formula; symmetry; system; theory; remark; result; experimental value
AlInGa₄P₆; P3m1; m/n superlattice, m = 1, n = 1; PBEsol; -; direction-averaged hole mass mh (harmonic mean) 0.299 mₑ; -
HfSSe; P6₃mc; -; PBE+D3(BJ); -; "crystal density 7.047 g/cm^3; average nearest-neighbor distance 2.595 Å; cell length a 3.567 Å; c-axis length 12.38 Å; mean interatomic distance between hafnium and its 6 nearest neighbouring atoms 2.620 Å"; -
HfSTe; -; atomically thin sheet; PBE; doubtful; VBM depth below vacuum 4.75 eV; -
PdSnTe2; P21/m; -; PET-OMAD-S (machine-learned potential); -; "shear modulus (VRH average) 13.93 GPa; modulus of elasticity (Hill average) 37.19 GPa; highest Γ-point phonon frequency of the simulation cell 206.6 cm^-1"; -
ordered In₀.₅Al₀.₅Sb; P3m1; -; r²SCAN; -; cell volume per atom 32.3 Å³ per atom; -
HCdOCl; P6₃mc; -; LDA; doubtful: it includes the strain energy of another functional's geometry; E_form -1.31 eV/atom; formation enthalpy -119 kcal/mol (298 K)
ordered InAs₀.₂₅P₀.₂₅Sb₀.₅; Pc; m/n superlattice, m = 2, n = 2; AM05; -; E_form -0.13 eV/atom; -
ordered PdGe₀.₅Si₀.₅; Pmc2₁; -; r²SCAN; -; E_form -0.46 eV/atom; -
ordered PbSnTe₀.₅S₀.₅Se; P4/mmm; m/n superlattice, m = 2, n = 2; r²SCAN; -; "crystal density 6.918 g/cm^3; average nearest-neighbor distance 3.003 Å; cell length a 4.347 Å; c-axis length 24.63 Å; mean interatomic distance between sulfur and its 6 nearest neighbouring atoms 3.027 Å; mean interatomic distance between tellurium and its 6 nearest neighbouring atoms 3.124 Å"; -
ScInGa₂O₆; P-6m2; m/n superlattice, m = 2, n = 2; PBE; -; direction-averaged hole mass mh (harmonic mean) 2.529 mₑ; -
Bi₂Se₂Te; -; atomically thin sheet, 180°-twisted bilayer, Se-on-Bi stacking; PBE+D3(BJ); -; electron affinity χ 4.73 eV; -
Sr2NbTiO6; P4/mmm; -; PBE; -; D(E) averaged from about 0.4 eV below to about 0.4 eV above EF 0.194 states/eV per atom; -